Simulation summary

At the rev-vdW-DF2 level, GeSc₄Te₇ (#164) (+0.8% equibiaxial strain in (0001)) shows a mean electron mass of 0.61 m_e.

According to GGA-PBEsol, MgZnSi2N4 (P21) (+1.6% uniaxial strain along [100], other dimensions held) has a mean electron mass of 0.34 m_e.

According to GLLB-SC, HfSi5N8 (Pm) has a mean electron mass of 0.92 m_e.

According to r²SCAN+D3(BJ), zirconium nitride bromide (#59) (+1.6% equibiaxial strain in (001)) (remark: doubtful) has a mean electron mass of 0.47 m_e.